First-principles data

- luzonite Ga3AlAs4 (P-43m), Pt on Ga's site, an ordered alloy: r²SCAN with HSE06 band edges (remark: spin-orbit coupling matters here, and is left out; less sure for a partly filled d or f shell; may be too deep) transition level above valence band (+1/0) 0.34 eV, transition level below conduction band (+1/0) 1.33 eV, transition level above valence band (0/-1) 0.81 eV, transition level below conduction band (0/-1) 0.86 eV
- ZrO2 (P42/nmc), Ag on Zr's site: G0W0 from r²SCAN + r²SCAN relaxation energies (remark: less sure for a partly filled d or f shell; the host's gap may be too narrow; not converged with the cell's size; not checked against measurements) transition level above valence band (+1/-1) 1.45 eV
- monoclinic HfO2 (P21/c), Lu on Hf's site next to a vacancy of O, in its lowest form at each charge: DD-r²SCAN (remark: its two charges lie on unlike sites or axes; not checked against measurements) transition level above valence band (+1/0) 4.31 eV, pressure coefficient of the transition level's height above the valence band (+1/0) -3 meV/GPa, pressure coefficient of the transition level's depth below the conduction band (+1/0) 10 meV/GPa
- cassiterite (SnO2), N_O, μ_tot(q = +5) = 0 μB, μ_tot(q = +4) = 1 μB: DFT-r2SCAN (remark: it has rearranged away from the named sites; the same atoms are lower as another defect; an unsure charge correction; one charge would lose its carrier to a band; this method missed its lab check) transition level above valence band (+5/+4) -0.56 eV, transition level below conduction band (+5/+4) 2.34 eV